DFT results

1. W2VO6 (P42/mnm, no. 136): hybrid DFT (HSE06) energy of formation -2.18 eV/atom
2. Al4V3C6 (R-3m, no. 166): OFR2 (remark: doubtful: it includes the strain energy of another functional's geometry) energy of formation -0.23 eV/atom
3. Ba2CuO2F2 (I4/mmm, no. 139): TM (remark: doubtful: it includes the strain energy of another functional's geometry) energy of formation -2.72 eV/atom
4. Mo2ReSnS8 (Pm, no. 6): BEEF-vdW (remark: doubtful: it includes the strain energy of another functional's geometry) energy of formation -0.43 eV/atom